DFT results

Cu3 Fe1 S8 [R-3, no. 148] / DFT-r2SCAN / density of states at the Fermi level: 0.36 per eV per atom